Simulation summary

Rh(MeCp)(chd) adsorbed on Rh(111) precovered with 10.2 H per nm², 1.57 nm² cell, chd: 1,3-cyclohexadiene
functional: optB88-vdW//rev-vdW-DF2
remark: the same calculation in rev-vdW-DF2 missed its lab check on clean surfaces
adsorption energy (negative if bound): -1.28 eV
change in adsorption energy from the clean surface (positive if weaker): 0.09 eV

hexagonal WC in P-6m2, #187, Zr impurity, rich limits from the elemental reference phases or the onset of spontaneous vacancy formation, neglecting secondary compound phases
functional: r2SCAN
remark: this method missed its lab check; may not be converged with the cell's size; this route is in doubt
equilibrium activation energy of diffusion by W vacancies, from its most stable site (W-rich): 9.70 eV
equilibrium activation energy of diffusion by W vacancies, from its most stable site (C-rich): 9.24 eV

reactant complex of the gas-phase abstraction Rh(EtCp)(chd) + CH3 → Rh(cyclo[C(CH2CH2)CHCHCHCH])(chd) + CH4, doublet; chd: 1,3-cyclohexadiene
functional: ωB97M-V//ωB97X-D3(BJ)
remark: not checked against measurements
enthalpy at 298 K relative to the separated reactants: -5.2 kJ/mol

cubic C in Fd-3m, #227, complex of a substitutional tin impurity and interstitial hydrogen (Sn_C–H_i), total spin moment of 1 μB in the 0 charge state and 0 μB in the -1 charge state
functional: HISS
remark: the pair isn't bound at some charges
mass-weighted displacement ΔQ between the charge states (0/-1): 0.93 amu^½ Å
largest displacement of an atom between the charge states (0/-1): 0.20 Å

gas-phase abstraction Rh(EtCp)(cod) + CH3 → Rh(cyclo[CH2CH2CHCHCH2CHCHCH])(EtCp) + CH4, cod: 1,5-cyclooctadiene
functional: ωB97X-D3(BJ)
reaction entropy at 298 K and 1 bar: 4.4 J/(mol K)
zero-point contribution to the reaction enthalpy: 2.0 kJ/mol

hexagonal TaSi2 in P6222, #180, niobium substituting for silicon (Nb_Si)
functional: PBEsol on r2SCAN geometries
remark: not checked against measurements
solution energy (against bulk Nb and bulk Si): 2.22 eV

Σ9(221)[1-10] STGB in CsCl-type NiAl with W substituted for Ni, 1.35 solutes per nm² of boundary
functional: PBEsol + Landauer transport
remark: the same calculation in r2SCAN missed its lab check on pure metals' clean boundaries; a lower structure may exist; may not be converged
specific resistance added to the clean boundary's: 0.13 fΩ m²
specific resistance: 1.19 fΩ m²
mean electron reflection probability: 55.9 %
Landauer conductance per area: 0.4697 ×10¹⁵ S/m²

antipolar Pbca ZrO2 (001) slab in vacuum (6 cation layers), Al one cation layer below the outermost, 2 Al-for-Zr substitution and 1 missing O per 53 Å² cell, nothing adsorbed, axes of the 10.1 × 5.3 × 5.1 Å cell
functional: r2SCAN+rVV10
remark: not checked against measurements; includes a lasting rearrangement of the host; the k-mesh can miss a band edge
ionisation energy (face near the dopants): 8.04 eV
ionisation energy (far face): 6.95 eV
electron affinity (face near the dopants): 4.19 eV
electron affinity (far face): 3.10 eV
computed band gap (counting any surface states): 3.9 eV

hydroxylated (101) surface of α-cristobalite SiO2, 4.9 OH nm⁻², all single silanols, reaction O-H* + VOCl3 → O-VCl3(OH)* (addition across a double bond), 1.63 nm² surface cell
functional: transition-state theory on rev-vdW-DF2//r2SCAN+rVV10
remark: not checked against measurements; a lower path may exist
log10 of the rate of crossing the barrier in s⁻¹ (from the gas at 1 Torr, per free site, 100 °C): -8.0
log10 of the rate of crossing the barrier in s⁻¹ (from the gas at 1 Torr, per free site, 200 °C): -6.3
log10 of the rate of crossing the barrier in s⁻¹ (from the gas at 1 Torr, per free site, 300 °C): -5.2
log10 of the rate of crossing the barrier in s⁻¹ (from the gas at 1 Torr, per free site, 400 °C): -4.5
log10 of the rate constant of crossing the barrier in s⁻¹ (from the adsorbed state, 100 °C): 0.2
log10 of the rate constant of crossing the barrier in s⁻¹ (from the adsorbed state, 200 °C): 2.6

intermediate of the gas-phase ligand exchange Rh(acac)(cod) + SiCl4 → Rh(cod)Cl + SiCl3OC(CH3)(CHC(CH3)(O)), singlet, with both the old and the new bonds; acac: acetylacetonate, cod: 1,5-cyclooctadiene
functional: ωB97X-D3(BJ)
entropy at 298 K and 1 bar relative to the separated reactants: -177.9 J/(mol K)
total Hirshfeld charge on the first reactant's atoms: 0.30 e

In–O bond cleavage in InCl2(H2O)-OIn(OH)2(H2O) (a cluster model of In2O3) by F⁻ in aqueous solution, 3 additional explicit water molecules, 1 M etchant, pathway in which the metal first binds the incoming group
functional: LC-ωPBE-D3(BJ)/SMD//B3LYP-D4
remark: this method missed its lab check; includes the metal's uptake of water; the metal may hold too few waters; forms with a further bridge, which can be much lower, were left out
Gibbs energy of the reactant complex relative to the separated reactants (25 °C): -32.1 kJ/mol
Gibbs energy of the first transition state relative to the separated reactants (In-F forms, 25 °C): 2.2 kJ/mol
Gibbs energy of the intermediate relative to the separated reactants (with the bond whole and a new group other than water on the metal, 25 °C): -41.2 kJ/mol
Gibbs energy of the second transition state relative to the separated reactants (In-O breaks, 25 °C): -0.3 kJ/mol
Gibbs energy of the product complex relative to the separated reactants (25 °C): -13.3 kJ/mol

amorphous In-Zn oxide (In:Zn = 1:5), O atom (bonded to 1 In and 3 Zn; 3.59 Å from the defect) at an O vacancy holding one H (charge -1; as H on metal; the missing O was bonded to 2 In and 2 Zn; nearest metals Zn at 1.8 Å, Zn at 2.0 Å, In at 2.3 Å, In at 2.7 Å and Zn at 3.4 Å)
functional: r2SCAN
remark: not checked against measurements; a learned potential made the glass; it may ionize in a larger cell; metals trap two of the electrons, and in HSE06 such forms are almost never as stable as charge +1; without the cell's charged background, about 0.2 eV higher per unit of positive charge; with the core hole its sign may differ
initial-state O 1s binding-energy shift (relative to its element's mean in the defect-free film): -0.08 eV
initial-state O 1s binding-energy shift (relative to the same atom without the defect): -0.01 eV